Computed values

compound & case & functional & remark & result \\
\hline
aqueous-phase ligand exchange [Ni(H$_{2}$O)$_{6}$]²⁺ + C$_{2}$H$_{2}$N$_{3}$⁻ → [Ni(C$_{2}$H$_{2}$N$_{3}$)(H$_{2}$O)$_{5}$]⁺ + H$_{2}$O & ligand, in any protonation state: 1,2,3-triazole & PBE0-D3(BJ)/SMD//B3LYP-D4 with 12 explicit outer waters & the same calculation in ωB97M-V/SMD missed its lab check; the method's mean absolute error on like measurements is 2.2 log units & log10 of the association constant at 25 °C 6.9 \\
reaction [Pb(H$_{2}$O)$_{6}$]²⁺ + C$_{3}$H$_{4}$N$_{2}$ ⇌ [Pb(C$_{3}$H$_{4}$N$_{2}$)(H$_{2}$O)$_{4}$]²⁺ + 2 H$_{2}$O in aqueous solution & ligand, in any protonation state: pyrazole & LC-ωPBE-D3(BJ)/SMD//B3LYP-D4 with no outer waters & the same calculation in ωB97M-V/SMD missed its lab check; the method's mean absolute error on like measurements is 8.8 log units & log10 of the association constant at 25 °C 1.4 \\
the aqueous equilibrium [Cr(NH3)4(H2O)2]³⁺ + NH3 ⇌ [Cr(NH3)5(H2O)]³⁺ + H2O & - & PBE0-D3(BJ)/SMD//B3LYP-D4 with 12 explicit outer waters & the same calculation in ωB97M-V/SMD missed its lab check; the method's mean absolute error on like measurements is 2.2 log units & log10 of the association constant at 25 °C 3.7 \\
reaction of aqueous [ZrCl$_{3}$(H$_{2}$O)$_{4}$]⁺ with Cl⁻ yielding dissolved [ZrCl$_{4}$(H$_{2}$O)$_{2}$] plus 2 H$_{2}$O & - & ωB97M-V/SMD//B3LYP-D4 with 12 explicit outer waters plus a DLPNO-CCSD(T) correction found without them & the same calculation in ωB97M-V/SMD missed its lab check; the method's mean absolute error on like measurements is 2.3 log units & log10 of the association constant at 25 °C -3.9 \\
aqueous-phase ligand exchange [Ni(H$_{2}$O)$_{6}$]²⁺ + H$_{2}$PO$_{4}$⁻ → [Ni(H$_{2}$PO$_{4}$)(H$_{2}$O)$_{5}$]⁺ + H$_{2}$O & ligand, in any protonation state: phosphate & PBE0-D3(BJ)/SMD//B3LYP-D4 with 12 explicit outer waters & the same calculation in ωB97M-V/SMD missed its lab check; the method's mean absolute error on like measurements is 2.2 log units & log10 of the association constant at 25 °C 3.2 \\
formation of [Au(C$_{3}$H$_{4}$N$_{2}$)(H$_{2}$O)$_{3}$]³⁺ from [Au(H$_{2}$O)$_{4}$]³⁺ and C$_{3}$H$_{4}$N$_{2}$ in water with loss of H$_{2}$O & ligand, in any protonation state: pyrazole & ωB97M-V/SMD//B3LYP-D4 with no outer waters & this method missed its lab check; the method's mean absolute error on like measurements is 8.1 log units & log10 of the association constant at 25 °C 15.8; Δ$_{r}$G⦵(25 °C) -90.3 kJ mol⁻¹ \\
aqueous 1:1 reaction of [Ga(H$_{2}$O)$_{6}$]³⁺ with the CO$_{3}$²⁻ anion yielding [Ga(HCO$_{3}$)(OH)(H$_{2}$O)$_{4}$]⁺ plus H$_{2}$O & ligand, in any protonation state: carbonate & ωB97M-V/SMD//B3LYP-D4 with 12 explicit outer waters & this method missed its lab check; the method's mean absolute error on like measurements is 1.8 log units & log10 of the association constant at 25 °C 10.4; Δ$_{r}$G⦵(25 °C) -59.5 kJ mol⁻¹ \\
aqueous ligand substitution [Ru(H$_{2}$O)$_{6}$]³⁺ + C$_{2}$H$_{6}$O$_{2}$ → [Ru(C$_{2}$H$_{6}$O$_{2}$)(H$_{2}$O)$_{4}$]³⁺ + 2 H$_{2}$O & ligand, in any protonation state: ethylene glycol & ωB97M-V/C-PCM//B3LYP-D4 with no outer waters & the same calculation in ωB97M-V/SMD missed its lab check & log10 of the association constant at 25 °C 2.4 \\